Computed values

HSE06 run on silicon occupying the germanium site at the interface of GeO₂ grown on (001)-oriented germanium, impurity sheet density 1.55×10¹⁴ cm⁻² (remark: energies inside the oxide are probably several eV too high; an idealized interface; this method failed its lab check) finished: energy relative to the main interface site (in place of Ge, in the interior of Ge) = 3.79 eV, energy relative to the main interface site (in place of Ge, in the interface) = 0.00 eV, energy relative to the main interface site (in place of Ge, in the interior of GeO2) = 0.05 eV
HSE06 run on aluminum impurity on the Si site at an abrupt Si(001)/SiO₂ interface, impurity sheet density 1.69×10¹⁴ cm⁻² (remark: energies inside the insulator are largely the cost of charging the slab; an idealized interface; this method failed its lab check) finished: energy relative to the main interface site (in place of Si, in the interior of Si) = 1.17 eV, energy relative to the main interface site (in place of Si, in the first atomic layer of Si) = 0.00 eV
r2SCAN run on Sc₃Si₅(112̄0)/Si(001) interface with Ge substituted for Si, impurity sheet density 1.12×10¹⁴ cm⁻² (remark: an idealized interface; this method failed its lab check) finished: energy relative to the main interface site (in place of Si, in the interior of Sc3Si5) = 0.16 eV
HSE06 run on substitutional P on the Si site at the 4H-SiC(0001)/SiO₂ interface, impurity sheet density 1.74×10¹⁴ cm⁻² (remark: energies inside the oxide are probably several eV too high; an idealized interface; this method failed its lab check) finished: energy relative to the main interface site (in place of Si, in the interior of 4H-SiC) = 0.09 eV, energy relative to the main interface site (in place of Si, in the third atomic layer of 4H-SiC) = 0.00 eV, energy relative to the main interface site (in place of Si, in the interior of SiO2) = 2.62 eV